HfZr2S3Se3 (R3); rev-vdW-DF2; energy at which optical absorption first reaches 10 per micrometre: 1.438 eV; reflectivity at 589 nm: 50.40 %; real refractive index (589 nm): 3.252; Im(ñ) at 589 nm: 2.854; real refractive index (193 nm): 1.579; Im(ñ) at 193 nm: 1.859